DFT results

According to LAK with a full core hole on r2SCAN geometries, an O atom (neighbours Zn at 1.93 Å (which has 4 O), Zn at 1.93 Å (4 O), In at 2.02 Å (4 O)) in a-InZnO (In:Zn = 1:3) (no defects, quench #6, broadening = 1 eV, energy calibrated to expt. ZnO peak) (remark: such values missed their lab check; a learned potential made the glass) has a rising-edge energy at 0.25 Mb in the O K-edge absorption spectrum of 531.30 eV, a centroid energy of the O K-edge absorption spectrum between 528 and 548 eV of 538.56 eV and an O K-edge XAS peak position (only peak) of 536.0 eV.